{"compound": "IMgNZn", "space_group": "Pnma, No. 62", "system": "at 600 K", "method": "DFT-r2SCAN", "phonon frequency below which 50% of the heat is carried for a grain size of 100 nm [cm⁻¹]": 63, "phonon frequency below which 90% of the heat is carried for a grain size of 100 nm [cm⁻¹]": 360}